First-principles data

Within DFT-HSE06, tetragonal PbHgSe<sub>2</sub> (space group P4/mmm, #123) is found to have an electronic density of states near the Fermi level (within about 0.2 eV) of 0.184 states/eV per atom and a Fermi velocity averaged over the Fermi surface of 8.032 10⁵ m/s.

tetragonal CBrN (space group I4mm, #107) (pressure: 4 GPa) was studied in HSE06+D3, where its frequency of the lowest Γ-point optical mode (negative values denote imaginary frequencies) equals 176.4 1/cm.